{"compound": "barium manganese iron oxide (BaMn₃Fe₃O₁₁)", "space_group": "Cmcm", "method": "r2SCAN+U shifted to the HSE06 gap", "theoretical absorption onset relative to the band gap [eV]": 0.31, "photon energy at which the direct absorption coefficient reaches 10 μm⁻¹ [eV]": 3.40, "direct absorption coefficient at 589 nm [per μm]": 0.015, "ideal solar cell efficiency for a 0.5 μm thick absorber with direct absorption only [%]": 13.3}
{"compound": "barium zinc germanide (Ba₃Zn₂Ge₄)", "space_group": "C2/m", "method": "r²SCAN", "product of resistivity and electron mean free path along the least favourable axis [×10⁻¹⁶ Ω m²]": 160}
{"compound": "Ba₂GeSe", "space_group": "Cmcm", "method": "r2SCAN+rVV10", "product of resistivity and electron mean free path along the least favourable axis [×10⁻¹⁶ Ω m²]": 741}
{"compound": "Y-Mg-Rh compound YMg₄Rh₅", "space_group": "P4/mmm", "method": "r²SCAN", "absorption cross section per unit volume of a small sphere in water from 400 to 700 nm [μm²/μm³]": 24, "absorption cross section per unit volume of a small sphere in water from 700 to 1350 nm [μm²/μm³]": 5.9}
{"compound": "LiMnVF6", "space_group": "P321", "method": "HSE", "theoretical E_g^dir [eV]": 3.70}
{"compound": "Eu-Cu compound EuCu", "space_group": "Pm3̄m", "method": "r²SCAN", "saturation magnetic polarisation J_s [T]": 1.83, "P(E_F) [%]": 41}
{"compound": "Pt-Cr-Al compound Pt₂CrAl", "space_group": "P4/mmm", "method": "r²SCAN", "shortest Pt–Al bond length [Å]": 2.71, "shortest Pt–Cr bond length [Å]": 2.71}
{"compound": "Li₄GeO₄", "space_group": "Cmcm", "method": "r²SCAN", "main component V_zz of the EFG tensor at Ge [×10²¹ V/m²]": 3.12, "EFG asymmetry (Ge)": 0.78, "Ge quadrupolar coupling constant C_Q (absolute value) [MHz]": 14.8, "highest zero-field quadrupole resonance frequency of the Ge nuclei [MHz]": 2.34}
{"compound": "Y-Au-Zn-Ga compound Y₂Au₄ZnGa₃", "space_group": "P4̄m2", "method": "r²SCAN", "hyperbolic bandwidth [eV]": 0.00, "mean imaginary part of the interband dielectric function from 800 to 2500 nm": 33}
{"compound": "Sc2VCo2", "space_group": "C2/c", "method": "r²SCAN", "N(E_F) [per eV per atom]": 0.83}
{"compound": "Ba-Rh-Pt-Ag compound Ba₆RhPt₂Ag", "space_group": "R3", "method": "r²SCAN", "free-carrier plasma frequency [eV]": 2.20, "Fermi velocity v_F (rms) [×10⁵ m/s]": 3.51, "resistivity–mean free path product (ρλ) [×10⁻¹⁶ Ω m²]": 37.6, "minimum plasma energy ħω_p [eV]": 2.00, "largest principal value of ω_p [eV]": 2.56, "resistivity scaling figure of merit ρλ for the best axis [×10⁻¹⁶ Ω m²]": 29.4}
{"compound": "SrCeAlS4", "space_group": "P21/m", "method": "HSE", "theoretical E_g^dir [eV]": 2.92}